Simulation summary

crystal & symmetry & system & method & remark & result \\
\hline
Pt2V2Se5Te3 & #156 & on the lattice of Ta2Pt2Se5Te3 & rVV10 & - & spin polarization near the Fermi level 61.53 %; largest atomic spin magnetic moment 1.494 μB \\
C4H9PO4Se & #7 & - & HSE06+D3 & - & volume 11 Å³ per atom \\
InSc2AlN4 & #10 & - & GW (G0W0@PBE) & - & calculated electronic band gap 2.5 eV \\
Sn3U & #221 & - & HSE12s & not the ground state; doubtful & spin polarization near the Fermi level 10.52 %; largest atomic spin magnetic moment 2.692 μB \\
BaNaTeF & #129 & - & AM05 & doubtful: it includes the strain energy of another functional's geometry & formation enthalpy -2.2 eV/atom \\
Fe6Ga2N & P4/mmm & +0.8% biaxial strain in the (001) plane & PBEsol+DMFT & - & largest lasting magnetic moment of any d shell in the paramagnetic regime 1.651 μB; largest instantaneous d-shell magnetic moment 2.261 μB; quasiparticle mass renormalization 3.508 \\
NpFe2Si2 & I4/mmm & +1.5% biaxial strain in the (001) plane & DFT (PBEsol) & - & net spin moment 0.5 μB/atom \\
C18H14N2S4 & P21/c & - & r2SCAN+D4 & - & direction-averaged hole mass mh (harmonic mean) 4.683 m0 \\
Ti2MnAu9 & P4/mmm & - & optPBE-vdW & - & electronic density of states near the Fermi level (within about 0.4 eV) 1.052 states/eV per atom; spin polarization near the Fermi level 17.35 %; largest atomic spin magnetic moment 4.129 μB \\
NiVGe & #187 & +1.5% shear strain between [0001] and [1-100] & PET-OMAD-S (machine-learned potential) & - & strain energy Es 0.748 meV/atom; τ 1.292 GPa \\
magnesium aluminate spinel & - & -1.5% uniaxial strain along [111] & DSH & doubtful: the k-mesh, or the interpolation on it, may be too coarse & strong-absorption onset (α = 10 μm⁻¹) 9.277 eV \\
TiCaSe3 & #221 & - & r2SCAN meta-GGA & - & reflectivity at 589 nm 62.42 %; n(589 nm) 2.062; extinction coefficient κ (λ = 589 nm) 3.546; n(193 nm) 1.618; extinction coefficient κ (λ = 193 nm) 1.071 \\